Computed values

Ca3MgSe4 (P4/mmm) was studied in r2SCAN+rVV10, where its mean on-site interatomic force constant (IFC) for Ca equals 90 N/m, its mean on-site interatomic force constant (IFC) for Mg equals 36 N/m and its mean on-site interatomic force constant (IFC) for Se equals 88 N/m.
triclinic V2NiO6 was studied in r2SCAN+U, where its mean on-site interatomic force constant (IFC) for Ni equals 200 N/m, its mean on-site interatomic force constant (IFC) for V equals 627 N/m and its mean on-site interatomic force constant (IFC) for O equals 255 N/m.
InPd2Y2 (P4/mbm) was studied in DFT (r2SCAN), where its mean on-site interatomic force constant (IFC) for Y equals 89 N/m, its mean on-site interatomic force constant (IFC) for Pd equals 71 N/m and its mean on-site interatomic force constant (IFC) for In equals 59 N/m.
Within DFT (r2SCAN), In2BP3O12 (P63/m) is found to have a mean on-site interatomic force constant (IFC) for In of 284 N/m, a mean on-site interatomic force constant (IFC) for B of 673 N/m, a mean on-site interatomic force constant (IFC) for P of 1032 N/m and a mean on-site interatomic force constant (IFC) for O of 390 N/m.
CsCl-type AlNi was studied in DFT (r2SCAN), where its mean on-site interatomic force constant (IFC) for Ni equals 112 N/m and its mean on-site interatomic force constant (IFC) for Al equals 156 N/m.
Within DFT (r2SCAN), Sr2GeO4 (Ama2) is found to have a mean on-site interatomic force constant (IFC) for Sr of 117 N/m, a mean on-site interatomic force constant (IFC) for Ge of 589 N/m and a mean on-site interatomic force constant (IFC) for O of 204 N/m.
Within DFT (r2SCAN), InLaBa3O6 (R-3c) is found to have a mean on-site interatomic force constant (IFC) for Ba of 96 N/m, a mean on-site interatomic force constant (IFC) for La of 214 N/m, a mean on-site interatomic force constant (IFC) for In of 248 N/m and a mean on-site interatomic force constant (IFC) for O of 102 N/m.
Within DFT (r2SCAN), PtScP (Pnma) is found to have a mean on-site interatomic force constant (IFC) for Sc of 141 N/m, a mean on-site interatomic force constant (IFC) for Pt of 106 N/m and a mean on-site interatomic force constant (IFC) for P of 172 N/m.